Compound & Symmetry & System & Method & Remark & Result \\
\hline
tetragonal lanthanum oxychloride & P4/nmm & (100)-oriented surface, d$_{slab}$ = 4.1 Å & HSE06@PBE & - & computed band gap 6.92 eV \\
Pd & Fm-3m & (111) surface, 20.1 Å film & DFT (PBEsol) & - & density of states within about 0.2 eV of the Fermi level 2.175 states/eV per atom \\
TaMoC2 & P-6m2 & - & DFT (r2SCAN) & - & formation energy -0.25 eV per atom \\
EuMnCoAs2 & I-4m2 & - & DFT (PBEsol) & - & lattice constant a 3.930 Å; lattice constant c 10.53 Å; density 8.492 g/cm³; mean distance to the nearest neighbour 2.462 Å; shortest distance between two atoms 2.295 Å \\
monoclinic Sn$_{2}$Ge$_{2}$Se$_{2}$STe & Pm & - & DFT-LDA & doubtful: the gap is so narrow that the bands may be inverted & hole mass (harmonic mean over directions) 0.194 m_e \\
orthorhombic Cd$_{2}$ZnTe$_{3}$ & Cmc2$_{1}$ & (110)-oriented surface, d$_{slab}$ = 4.4 Å & DFT (PBEsol) & - & mean distance to the nearest neighbour 2.631 Å; distance between the film's outermost nuclei 3.519 Å; shortest distance between two atoms 2.563 Å \\
tetragonal silver indium selenide & P4/nmm & (100)-oriented surface, d$_{slab}$ = 3.9 Å & DFT (PBEsol) & - & mean distance to the nearest neighbour 2.541 Å; distance between the film's outermost nuclei 3.111 Å; shortest distance between two atoms 2.504 Å \\
w-BN & P63mc & neutral H interstitial, under +2.4% of biaxial strain in the (0001) plane, 48-atom cell & DFT-LDA & - & net spin moment of the cell 1 μB; largest spin moment on one atom 0.317 μB \\
Na3I2Br & P-6m2 & (11-20) surface, 4.3 Å film & hybrid DFT (HSE06) & - & ionization energy 7.26 eV \\
orthorhombic HfMoSi & Pnma & (001)-oriented surface, d$_{slab}$ = 4.1 Å & DFT (PBEsol) & - & mean distance to the nearest neighbour 2.569 Å; distance between the film's outermost nuclei 2.401 Å; shortest distance between two atoms 2.487 Å \\
trigonal copper(I) phosphide & P$\bar{3}$c1 & V$_{Cu}^{×}$ defect (next to 3 P), 24-atom host supercell, P-rich regime & DFT (PBE) & - & formation energy 0.01 eV \\
cubic iron & Fm$\bar{3}$m & - & DFT (r2SCAN) & doubtful & density of states within about 0.2 eV of the Fermi level 1.563 states/eV per atom; mean Fermi velocity 3.836 10⁵ m/s \\
tetragonal Co$_{2}$HfSi$_{2}$ & I4/mmm & - & DFT-LDA & - & density of states within about 0.4 eV of the Fermi level 0.552 states/eV per atom \\
orthorhombic Mg$_{2}$ZnO$_{3}$ & Immm & - & rigid-ion Morse (force field) & - & volume 9.4 Å³ per atom \\
SiV2MoO10 & P-4 & sheet, 1 layer & PET-MAD-S 1.6+D3(BJ) (machine-learned potential) & - & cleavage energy 0.57 J/m² \\
monoclinic HfTiS$_{2}$Se$_{2}$ & Cm & sheet, 2-layer & r²SCAN+rVV10 & - & electron affinity 5.53 eV \\
orthorhombic Si$_{3}$C & Fmm2 & - & DFT-LDA & - & volume 15.1 Å³ per atom \\
orthorhombic W$_{2}$TiVO$_{8}$ & Cmmm & - & MACE-MPA-0 (machine-learned potential) & doubtful: it relaxed to a cell whose proportions differ from the given one's by over 8%; without LO-TO splitting & highest zone-center phonon 655 cm⁻¹ \\
monoclinic HfTiSi$_{2}$ & P2$_{1}$/m & - & DFT (PBEsol) & - & lattice constant a 5.098 Å; lattice constant b 3.685 Å; lattice constant c 6.674 Å; density 7.486 g/cm³; mean distance to the nearest neighbour 2.516 Å; β of the conventional cell 91.03 ° \\
monoclinic Mg$_{2}$Cd$_{2}$SeTe$_{3}$ & Cm & - & PET-OMAD-S (machine-learned potential) & - & bulk modulus 39 GPa \\
orthorhombic FeCoNi & Imm2 & (010)-oriented surface, d$_{slab}$ = 5.3 Å & DFT (PBEsol) & - & surface energy 2.82 J/m² \\
NaH2OCl & Cmcm & - & SevenNet-0 (machine-learned potential) & - & volume 14.5 Å³ per atom \\
trigonal Mo$_{2}$S$_{3}$Se & P$\bar{3}$m1 & Cl$_{Se}$ defect, substitution level 1/6 & PBE+D3(BJ) & - & lattice constant a 3.171 Å; lattice constant c 24.41 Å; mean distance from the doped site to its 3 nearest neighbours 2.483 Å; change in volume per atom -0.699 % \\
Ge$_{2}$S$_{2}$TeSe & - & sheet & DFT-LDA & - & density of states within about 0.4 eV of the Fermi level 0.318 states/eV per atom \\